DFT-LDA run on Hf2ZrTiTe8 (hafnium zirconium titanium telluride), sheet finished: work function = 5.1 eV
DFT (PBEsol) run on Ca3PdAl3Ge2 (P-62m), (10-10) surface, 18.0 Å film finished: work function = 3.0 eV
r2SCAN+SOC run on MoS3TaTe (No. 10), sheet, 1 layer (remark: doubtful) finished: work function = 5.0 eV
hybrid DFT (HSE06) run on intermetallic SrZn2In (11-20) surface (No. 160), 4.4 Å film finished: work function = 3.6 eV
DFT (PBEsol) run on ScHfRhCo (F-43m), (110) surface, 8.9 Å film finished: work function = 4.1 eV
mBEEF run on CoNi4 (I4/m), (001) surface, 5.2 Å film finished: work function = 4.8 eV
WC run on intermetallic BaCuZn2 (11-20) surface (No. 166), 6.4 Å film finished: work function = 2.4 eV
mBEEF run on intermetallic BaCa2Au2 (110) surface (No. 36), 8.3 Å film finished: work function = 2.6 eV
DFT-LDA run on intermetallic TiRuRhZn (110) surface (No. 216), 4.3 Å film finished: work function = 4.6 eV
r2SCAN+D3(BJ)-ATM run on intermetallic Mg2ScSn3 (100) surface (No. 65), 4.5 Å film finished: work function = 3.8 eV
DFT-LDA run on CaAu2Si2 (calcium gold silicide), (100) film, about 11 Å thick, with Ag for the outermost Au finished: work function = 4.5 eV
r2SCAN+rVV10 run on HfZrCoSi2 (hafnium zirconium cobalt silicide) (No. 12), (010) facet, 5.8 Å film finished: work function = 4.2 eV